Q: What does DFT-r2SCAN give for Cu_i near the SiO2/Si3N4 interface (0.5 Å into the amorphous SiO2 from interface 2, bonded to 2 N + 2 O at charge +2, bonded to 1 N + 1 O + 2 Si at charge -1) (remark: one site in one model; not converged with the cell's size; its depth differs with its charge; the same calculation in HSE06 missed its lab check)?
A: The U_eff (q = 0) is -0.08 eV.

Task: estimate the DFT-r2SCAN result for a N-for-O substitution complexed with an In-for-Sn substitution in rutile SnO2 [#136] (charge +4, C1 symmetry).
Answer: mean N–O distance (defect N to 2 O neighbours) 1.267 Å and net spin magnetic moment 0 μ_B

Task: estimate the r2SCAN on r2SCAN+rVV10 geometries result for an O atom (in C7H5CoO2; bonded to C, and to Hf of the surface) of reacted CoCp(CO)2 (turned into C7H7CoNO2 (with NH2 from the slab, on Hf)) on amino-functionalized (001) facet of monoclinic-phase HfO2, carrying 3.8 NH2 bridges and 3.8 OH bridges per nm² (coverage 0.95 per nm²) (remark: the surface is metastable, as it has a lower form; other products may be lower).
Answer: ground-state Bader charge of O -1.25 e, final-state Bader charge of O, including the core-hole charge -0.76 e and adsorbate's uptake of Bader electrons in response to core ionisation (overstates the charge transfer) 0.18

Task: estimate the optB88-vdW//rev-vdW-DF2 result for SiCl4 on I-covered, Si-terminated TiSi2(111) (C54 phase, I coverage 5.9 nm⁻²) (1.36 nm² cell) (remark: the same calculation in rev-vdW-DF2 missed its lab check on clean surfaces; the layer has a lower arrangement that the search missed).
Answer: ΔE_ads (negative for stable adsorption) -0.55 eV and adsorption energy relative to that on the clean surface (positive = destabilized) -0.06 eV